Calculated properties

Crystal, Symmetry, System, Theory, Result, observed
Hf1 N3 Ti2, P-3m1, -, PBEsol, ΔHf -1.88 eV per atom, -
aluminum phosphate, I-4, -, PBEsol, lowest ω_opt(Γ) (< 0 if imaginary) 122.2 cm⁻¹, -
sphalerite zinc selenide, -, P = 2 GPa, PBEsol+D3(BJ), computed smallest valence-to-conduction band gap at the same k-point 1.402 eV, "ZnSe (F-43m) at ambient pressure: band gap 2.58 eV (298 K, direct)"
Ga2 Y1, P6/mmm, P = 4 GPa, r2SCAN+SOC, electronic DOS in a window of about ±0.2 eV centered on the Fermi energy 0.351 states/eV per atom; mean Fermi velocity ⟨vF⟩ 6.957 10⁵ m/s, -